At the transition-state theory on r²SCAN+rVV10 level, the reaction HfCp(NMe2)3 → C11H22HfN3* + H* (by C-H scission; HfCp(NMe2)3 = (cyclopentadienyl)tris(dimethylamido)hafnium) at a full inhibitor layer of trichloro(propyl)silane (bound by Si(nPr)Cl3 → SiC3H7Cl2* + Cl*; 2.0 per nm²) on bare Cu(111) (1.48 nm² cell, gas at 10 Pa) (remark: not checked against measurements; the inhibitors move aside, over an unknown barrier; with estimated vibrations) shows a Arrhenius activation energy of the reaction from the adsorbed state (250 °C) of 0.74 eV, a log10 of the prefactor of the reaction from the adsorbed state in s⁻¹ (250 °C) of 12.7, a log10 of the rate constant of the reaction from the adsorbed state in s⁻¹ (250 °C) of 5.6 and a log10 of the reaction probability per collision (250 °C) of -6.4.
According to transition-state theory on HSE06-D3(BJ)//r²SCAN+rVV10, the reaction O-H* + MoO2Cl2 → O-MoO2Cl* + HCl at a full inhibitor layer of CF3COOH (bound by CF3COOH + OH* → C2O2F3* + H2O; 3.4 per nm²), less one molecule per cell, on amorphous SiO2 with 4.1 OH per nm² (1.45 nm² cell, gas at 10 Pa) (remark: not checked against measurements; one patch of a glass that a learned potential made; the slab has a lower form; with estimated vibrations) has a Arrhenius activation energy of the reaction from the adsorbed state (400 °C) of 0.96 eV, a log10 of the rate constant of the reaction from the adsorbed state in s⁻¹ (400 °C) of 4.3, a log10 of the reverse rate constant in s⁻¹ (400 °C) of 8.5 and a log10 of the reaction probability per collision (400 °C) of -7.5.
According to transition-state theory on r²SCAN+rVV10, the reaction Ru(C6H6)(chd) → C12H13Ru* + H* (by C-H scission; Ru(C6H6)(chd) = (benzene)(1,3-cyclohexadiene)ruthenium) on clean Ru(0001) (at a gas pressure of 10 Pa, in a 1.01 nm² simulation cell) (remark: this method missed its lab check on sticking probabilities; crowded by its periodic images; the adsorbed molecule has a nearly broken bond) has a Arrhenius activation energy of the reaction from the adsorbed state (250 °C) of 0.81 eV, a log10 of the prefactor of the reaction from the adsorbed state in s⁻¹ (250 °C) of 14.8 and a log10 of the rate constant of the reaction from the adsorbed state in s⁻¹ (250 °C) of 6.9.
At the transition-state theory on optB88-vdW//r²SCAN+rVV10 level, the reaction O-H* + MoCp2H2 → O-MoH2(C5H5)* + CpH (MoCp2H2 = bis(cyclopentadienyl)dihydridomolybdenum) on OH-terminated amorphous Al₂O₃ (7.2 OH nm⁻²) (at a gas pressure of 10 Pa, in a 1.11 nm² simulation cell) (remark: r2SCAN+rVV10 missed its lab check on sticking probabilities; one patch of a glass that a learned potential made; the slab has a lower form) shows a Arrhenius activation energy of the reaction from the adsorbed state (250 °C) of 1.44 eV, a log10 of the rate constant of the reaction from the adsorbed state in s⁻¹ (250 °C) of -1.3, a log10 of the reverse rate constant in s⁻¹ (250 °C) of 7.1 and a log10 of the reaction probability per collision (250 °C) of -7.7.
According to transition-state theory on optB88-vdW//r²SCAN+rVV10, the reaction HfCp2Me2 → Hf(C5H5)2Me* + Me* (HfCp2Me2 = bis(cyclopentadienyl)dimethylhafnium) at a full inhibitor layer of 3-hexyne (bound by hexyne → C6H9* + ½ H2; 3.4 per nm²) on clean W(110) (at a gas pressure of 10 Pa, in a 1.48 nm² simulation cell) (remark: not checked against measurements; with estimated vibrations) has a Arrhenius activation energy of the reaction from the adsorbed state (250 °C) of 2.84 eV, a log10 of the rate constant of the reaction from the adsorbed state in s⁻¹ (250 °C) of -17.4 and a log10 of the reaction probability per collision (250 °C) of -29.1.
At the transition-state theory on optB88-vdW//r²SCAN+rVV10 level, the reaction [C4H9O3P]H* + MoCl5 → [C4H9O3P]MoCl4* + HCl at a full inhibitor layer of butylphosphonic acid (bound by BuPO3H2 → PC4H10O3* + ½ H2; 5.9 per nm²) on bare Mo(110) (1.54 nm² cell, gas at 10 Pa) (remark: not checked against measurements; each molecule is taken to wait as the bound ion; from a constrained structure, not a true saddle; the adsorbed precursor is ionized, so this holds only at about one per cell; with estimated vibrations) shows a Arrhenius activation energy of the reaction from the adsorbed state (400 °C) of 4.92 eV and a log10 of the rate constant of the reaction from the adsorbed state in s⁻¹ (400 °C) of -24.8.
According to transition-state theory on ωB97M-V//r²SCAN+rVV10, the reaction C3H9OSi* + H2O → C3H10OSi + OH* at a full inhibitor layer of chlorotrimethylsilane (bound by SiMe3Cl + H* → SiC3H9* + HCl; 2.5 per nm²) on OH-terminated amorphous HfO₂ (6.7 OH nm⁻²) (at a gas pressure of 10 Pa, in a 1.19 nm² simulation cell) (remark: r2SCAN+rVV10 missed its lab check on layers' densities and losses; one patch of a glass that a learned potential made) has a Arrhenius activation energy of the reaction from the adsorbed state (250 °C) of 1.06 eV, a log10 of the rate constant of the reaction from the adsorbed state in s⁻¹ (250 °C) of 2.2, a log10 of the reverse rate constant in s⁻¹ (250 °C) of 9.5, a Arrhenius activation energy of desorption of the gaseous product (250 °C) of 0.56 eV, a log10 of the rate constant of desorption of the gaseous product in s⁻¹ (250 °C) of 11.8 and a log10 of the reaction probability per collision (250 °C) of -5.5.
At the transition-state theory on optB88-vdW//r²SCAN+rVV10 level, the reaction C5H14NSi* + H2 → SiMe3(NMe2) + H* at a full inhibitor layer of (dimethylamino)trimethylsilane (bound by SiMe3(NMe2) → SiC5H14N* + ½ H2; 1.8 per nm²) on clean Pt(111) (at a gas pressure of 10 Pa, in a 1.67 nm² simulation cell) (remark: r2SCAN+rVV10 missed its lab check on layers' densities and losses) shows a Arrhenius activation energy of the reaction from the adsorbed state (250 °C) of 0.42 eV, a log10 of the rate constant of the reaction from the adsorbed state in s⁻¹ (250 °C) of 8.3, a log10 of the reverse rate constant in s⁻¹ (250 °C) of 4.7, a Arrhenius activation energy of desorption of the gaseous product (250 °C) of 1.11 eV, a log10 of the rate constant of desorption of the gaseous product in s⁻¹ (250 °C) of 8.0 and a log10 of the reaction probability per collision (250 °C) of -5.5.
According to transition-state theory on rev-vdW-DF2//r²SCAN+rVV10, the reaction CoCp2 → C10H9Co* + H* (by C-H scission; CoCp2 = bis(cyclopentadienyl)cobalt) at a full inhibitor layer of (dimethylamino)trimethylsilane (bound by SiMe3(NMe2) → SiC5H14N* + ½ H2; 2.0 per nm²) on clean Co(0001) (at a gas pressure of 10 Pa, in a 1.47 nm² simulation cell) (remark: not checked against measurements; its electronic state is in doubt; the inhibitors move aside, over an unknown barrier; with estimated vibrations) has a Arrhenius activation energy of the reaction from the adsorbed state (250 °C) of 0.27 eV, a log10 of the rate constant of the reaction from the adsorbed state in s⁻¹ (250 °C) of 8.6 and a log10 of the reverse rate constant in s⁻¹ (250 °C) of 6.3.
At the transition-state theory on r²SCAN+rVV10 level, the reaction MoOF4 → MoOF3* + F* at a full inhibitor layer of aniline (bound by aniline → C6H6N* + ½ H2; 4.5 per nm²), less one molecule per cell, on clean TiN(100) surface (at a gas pressure of 10 Pa, in a 1.78 nm² simulation cell) (remark: not checked against measurements; from a constrained structure, not a true saddle; with estimated vibrations) shows a Arrhenius activation energy of the reaction from the adsorbed state (400 °C) of 0.24 eV, a log10 of the prefactor of the reaction from the adsorbed state in s⁻¹ (400 °C) of 13.2, a log10 of the rate constant of the reaction from the adsorbed state in s⁻¹ (400 °C) of 11.4, a log10 of the reverse rate constant in s⁻¹ (400 °C) of 4.4 and a log10 of the reaction probability per collision (400 °C) of 0.0.
According to transition-state theory on HSE06-D3(BJ)//r²SCAN+rVV10, the reaction [C4H7O2]* + Hf(NMe2)4 → NMe2* + [C4H7O2]Hf(NMe2)3 (Hf(NMe2)4 = tetrakis(dimethylamido)hafnium) at a full inhibitor layer of butanoic acid (bound by nPrCOOH + NH2* → C4H7O2* + NH3; 4.3 per nm²) on amorphous Si3N4 with 4.3 NH2 and 4.3 NH per nm² (1.16 nm² cell, gas at 10 Pa) (remark: not checked against measurements; from a constrained structure, not a true saddle; its edge-sharing tetrahedra may be unusually reactive; one patch of a glass that a learned potential made; the slab has a lower form; with estimated vibrations) has a Arrhenius activation energy of the reaction from the adsorbed state (250 °C) of 5.08 eV, a log10 of the rate constant of the reaction from the adsorbed state in s⁻¹ (250 °C) of -40.4 and a log10 of the reaction probability per collision (250 °C) of -53.1.
At the transition-state theory on rev-vdW-DF2//r²SCAN+rVV10 level, the reaction HfCl4 → HfCl3* + Cl* at a full inhibitor layer of bis(dimethylamino)dimethylsilane (bound by SiMe2(NMe2)2 + H* → SiC4H12N* + C2H7N; 1.9 per nm²), less one molecule per cell, on disordered RuO2 layer on Ru(0001), with 3.8 OH per nm² (a model of ruthenium's native oxide) (1.57 nm² cell, gas at 10 Pa) (remark: not checked against measurements; its electronic state is in doubt; one patch of a glass that a learned potential made; with estimated vibrations) shows a Arrhenius activation energy of the reaction from the adsorbed state (250 °C) of 0.08 eV, a log10 of the rate constant of the reaction from the adsorbed state in s⁻¹ (250 °C) of 12.4, a log10 of the reverse rate constant in s⁻¹ (250 °C) of 3.8 and a log10 of the reaction probability per collision (250 °C) of 0.0.
At the transition-state theory on optB88-vdW//r²SCAN+rVV10 level, the reaction Si-H* + aniline → Si-NHPh* + H2 on (110) face of silicon in which every outermost atom carries one hydrogen atom (at a gas pressure of 10 Pa, in a 1.25 nm² simulation cell) (remark: r2SCAN+rVV10 missed its lab check on sticking probabilities; with estimated vibrations) shows a Arrhenius activation energy of the reaction from the adsorbed state (250 °C) of 2.08 eV, a log10 of the rate constant of the reaction from the adsorbed state in s⁻¹ (250 °C) of -8.5, a log10 of the reverse rate constant in s⁻¹ (250 °C) of -7.9 and a log10 of the reaction probability per collision (250 °C) of -20.2.
According to transition-state theory on rev-vdW-DF2//r²SCAN+rVV10, the reaction [C2H3O2]* + Hf(NMe2)4 → NMe2* + [C2H3O2]Hf(NMe2)3* (Hf(NMe2)4 = tetrakis(dimethylamido)hafnium) at a full inhibitor layer of acetic acid (bound by AcOH → C2H3O2* + H*; 3.2 per nm²) on pristine C54-TiSi₂(001) (at a gas pressure of 10 Pa, in a 1.57 nm² simulation cell) (remark: not checked against measurements; from a constrained structure, not a true saddle; the slab has a lower form; with estimated vibrations) has a Arrhenius activation energy of the reaction from the adsorbed state (250 °C) of 0.64 eV, a log10 of the rate constant of the reaction from the adsorbed state in s⁻¹ (250 °C) of 1.9, a log10 of the reverse rate constant in s⁻¹ (250 °C) of 12.7 and a log10 of the forward rate per site in s⁻¹, ignoring the reverse reaction (250 °C) of -6.5.
According to transition-state theory on HSE06-D3(BJ)//r²SCAN+rVV10, the reaction [C5H13O2Si]* + Ru(tmm)(CO)3 → [C5H13O2Si]Ru(tmm)(CO)2* + CO (Ru(tmm)(CO)3 = tricarbonyl(trimethylenemethane)ruthenium) at a full inhibitor layer of trimethoxy(propyl)silane (bound by Si(nPr)(OMe)3 + H* → SiC5H13O2* + CH4O; 2.0 per nm²) on OH-terminated amorphous TiO₂ (4.1 OH nm⁻²) (at a gas pressure of 10 Pa, in a 1.46 nm² simulation cell) (remark: not checked against measurements; an unconfirmed saddle; one patch of a glass that a learned potential made; with estimated vibrations) has a Arrhenius activation energy of the reaction from the adsorbed state (250 °C) of 1.73 eV, a log10 of the rate constant of the reaction from the adsorbed state in s⁻¹ (250 °C) of -3.9, a log10 of the reverse rate constant in s⁻¹ (250 °C) of 9.2 and a log10 of the reaction probability per collision (250 °C) of -15.9.
According to transition-state theory on HSE06-D3(BJ)//r²SCAN+rVV10, the reaction O-H* + HfCpCl3 → O-Hf(C5H5)Cl2* + HCl (HfCpCl3 = trichloro(cyclopentadienyl)hafnium) on amorphous WO₃ with 4.1 OH/nm² (model of the native oxide on W) (at a gas pressure of 10 Pa, in a 1.46 nm² simulation cell) (remark: r2SCAN+rVV10 missed its lab check on sticking probabilities; a lower path may exist; one patch of a glass that a learned potential made) has a Arrhenius activation energy of the reaction from the adsorbed state (250 °C) of 0.60 eV, a log10 of the rate constant of the reaction from the adsorbed state in s⁻¹ (250 °C) of 5.7, a log10 of the reverse rate constant in s⁻¹ (250 °C) of 10.8 and a log10 of the reaction probability per collision (250 °C) of -0.7.
At the transition-state theory on HSE06-D3(BJ)//r²SCAN+rVV10 level, the reaction Ru(tmm)(CO)3 → Ru(tmm)(CO)2* + CO (Ru(tmm)(CO)3 = tricarbonyl(trimethylenemethane)ruthenium) on 4H-SiC(0001) surface with one OH group bonded to each topmost Si (at a gas pressure of 10 Pa, in a 0.98 nm² simulation cell) (remark: r2SCAN+rVV10 missed its lab check on sticking probabilities; a higher saddle may lie on the way; on the hexagonally stacked one of this polytype's two terraces) shows a Arrhenius activation energy of the reaction from the adsorbed state (250 °C) of 1.81 eV, a log10 of the rate constant of the reaction from the adsorbed state in s⁻¹ (250 °C) of -4.2 and a log10 of the reaction probability per collision (250 °C) of -17.4.
At the transition-state theory on r²SCAN+rVV10 level, the reaction Hf(NMe2)4 → C8H23HfN4* + H* (by C-H scission; Hf(NMe2)4 = tetrakis(dimethylamido)hafnium) on bare WC(0001), ending in W (at a gas pressure of 10 Pa, in a 0.88 nm² simulation cell) (remark: this method missed its lab check on sticking probabilities; crowded by its periodic images) shows a Arrhenius activation energy of the reaction from the adsorbed state (250 °C) of 0.52 eV, a log10 of the prefactor of the reaction from the adsorbed state in s⁻¹ (250 °C) of 13.4, a log10 of the rate constant of the reaction from the adsorbed state in s⁻¹ (250 °C) of 8.4, a log10 of the reverse rate constant in s⁻¹ (250 °C) of -6.7 and a log10 of the reaction probability per collision (250 °C) of 0.0.